Calculated properties

amorphous SiO2 with 4.1 OH per nm², surface Si atom (bonded to 3 O, and to O of the adsorbate; 1.8 Å below the adsorbate-free surface's top heavy atom) beside the adsorbed product of the step OH* + CF3COOH → O2CCF3* + H2O, coverage 0.69 per nm²; PBEsol ΔSCF on r²SCAN+rVV10 geometries (remark: its lab check passed, but had no case like this; one small patch, and a learned potential made the glass; the surface is metastable, as it has a lower form; the product may have lower forms); EB(Si 2p3/2) (adsorbate-free surface E_vac = 0, calibrated to one experimental line): 109.04 eV; Si 2p3/2 chemical shift referenced to the substrate's own Si 2p3/2 line: 0.45 eV